Calculated properties

Q: What does r2SCAN+rVV10 give for CoPtSe4 (space group C2/m)?
A: The Co 3d contribution to N(EF) in states per eV per Co atom is 0.35, the Pt 5d contribution to N(EF) in states per eV per Pt atom is 0.094 and the Se 4p contribution to N(EF) in states per eV per Se atom is 0.23.

Q: What does r2SCAN give for CaInSn (space group No. 14)?
A: The Ca 3d contribution to N(EF) in states per eV per Ca atom is 0.15, the In 5s contribution to N(EF) in states per eV per In atom is 0.073, the In 5p contribution to N(EF) in states per eV per In atom is 0.12, the Sn 5s contribution to N(EF) in states per eV per Sn atom is 0.024 and the Sn 5p contribution to N(EF) in states per eV per Sn atom is 0.14.

Task: estimate the r2SCAN result for Ho5Tl3 (space group No. 193).
Answer: Ho 5d contribution to N(EF) in states per eV per Ho atom 1.06, Tl 6s contribution to N(EF) in states per eV per Tl atom 0.018 and Tl 6p contribution to N(EF) in states per eV per Tl atom 0.84

Task: estimate the r2SCAN result for As4Mg3Ni7 (space group No. 12).
Answer: Ni 3d contribution to N(EF) in states per eV per Ni atom 0.69, As 4s contribution to N(EF) in states per eV per As atom 0.037 and As 4p contribution to N(EF) in states per eV per As atom 0.47

Q: What does r2SCAN give for CaLaN2Rh2 (space group No. 115)?
A: The Ca 3d contribution to N(EF) in states per eV per Ca atom is 0.14, the La 5d contribution to N(EF) in states per eV per La atom is 0.20, the La 4f contribution to N(EF) in states per eV per La atom is 0.049, the Rh 4d contribution to N(EF) in states per eV per Rh atom is 0.52 and the N 2p contribution to N(EF) in states per eV per N atom is 0.24.

Q: What does r2SCAN give for InLa4Pd (space group No. 15)?
A: The La 5d contribution to N(EF) in states per eV per La atom is 0.90, the La 4f contribution to N(EF) in states per eV per La atom is 0.092, the Pd 4d contribution to N(EF) in states per eV per Pd atom is 0.17, the In 5s contribution to N(EF) in states per eV per In atom is 0.029 and the In 5p contribution to N(EF) in states per eV per In atom is 0.47.

Q: What does r2SCAN+U give for F5Pu2 (space group No. 72)?
A: The Pu 6d contribution to N(EF) in states per eV per Pu atom is 0.11, the Pu 5f contribution to N(EF) in states per eV per Pu atom is 4.20 and the F 2p contribution to N(EF) in states per eV per F atom is 0.038.

Q: What does r2SCAN give for As2MgZr2 (space group No. 127)?
A: The Zr 4d contribution to N(EF) in states per eV per Zr atom is 0.59, the As 4s contribution to N(EF) in states per eV per As atom is 0.003 and the As 4p contribution to N(EF) in states per eV per As atom is 0.043.

Q: What does r2SCAN give for MgRhSm4 (space group No. 216)?
A: The Sm 5d contribution to N(EF) in states per eV per Sm atom is 0.84 and the Rh 4d contribution to N(EF) in states per eV per Rh atom is 0.15.

Task: estimate the r2SCAN result for Al2AuLaRh (space group No. 129).
Answer: La 5d contribution to N(EF) in states per eV per La atom 0.78, La 4f contribution to N(EF) in states per eV per La atom 0.084, Rh 4d contribution to N(EF) in states per eV per Rh atom 0.23, Au 5d contribution to N(EF) in states per eV per Au atom 0.086 and Al 3p contribution to N(EF) in states per eV per Al atom 0.50

Task: estimate the r2SCAN result for Mo5Ta4Zr (space group No. 123).
Answer: Zr 4d contribution to N(EF) in states per eV per Zr atom 0.72, Ta 5d contribution to N(EF) in states per eV per Ta atom 0.46 and Mo 4d contribution to N(EF) in states per eV per Mo atom 0.90

Q: What does r2SCAN give for Cu2InPd9 (space group No. 123)?
A: The Pd 4d contribution to N(EF) in states per eV per Pd atom is 1.02, the Cu 3d contribution to N(EF) in states per eV per Cu atom is 0.15, the In 5s contribution to N(EF) in states per eV per In atom is 0.13 and the In 5p contribution to N(EF) in states per eV per In atom is 0.18.

Task: estimate the r2SCAN result for Mg2ZnIn (space group P4/mmm).
Answer: Zn 3d contribution to N(EF) in states per eV per Zn atom 0.006, In 5s contribution to N(EF) in states per eV per In atom 0.095 and In 5p contribution to N(EF) in states per eV per In atom 0.40

Task: estimate the r2SCAN result for La2Ni4Sb3Sn (space group No. 115).
Answer: La 5d contribution to N(EF) in states per eV per La atom 0.50, La 4f contribution to N(EF) in states per eV per La atom 0.10, Ni 3d contribution to N(EF) in states per eV per Ni atom 0.58, Sn 5s contribution to N(EF) in states per eV per Sn atom 0.099, Sn 5p contribution to N(EF) in states per eV per Sn atom 0.27 and Sb 5s contribution to N(EF) in states per eV per Sb atom 0.038

Task: estimate the r2SCAN result for AgCCa2Rh (space group No. 123).
Answer: Ca 3d contribution to N(EF) in states per eV per Ca atom 0.27, Rh 4d contribution to N(EF) in states per eV per Rh atom 0.34, Ag 4d contribution to N(EF) in states per eV per Ag atom 0.022 and C 2p contribution to N(EF) in states per eV per C atom 0.30

Task: estimate the r2SCAN result for RhSrZn4 (space group No. 51).
Answer: Sr 4d contribution to N(EF) in states per eV per Sr atom 0.50, Rh 4d contribution to N(EF) in states per eV per Rh atom 0.36 and Zn 3d contribution to N(EF) in states per eV per Zn atom 0.007